formula	space group	theory	result
KPS2	P-3m1	PET-OMat-S+D3(BJ) (machine-learned potential)	ΔH_f -0.5 eV atom⁻¹
NbW4Mo	Amm2	optB86b-vdW	electronic DOS in a window of about ±0.4 eV centered on the Fermi energy 0.462 states/eV per atom